## cubic Zn3MgO4 in Pm-3m
HSE06 with spin-orbit coupling where it matters results
mean electron mass: 0.25 m_e

## orthorhombic ZnK2O2 in Ibam
r2SCAN results
mean electron mass: 0.39 m_e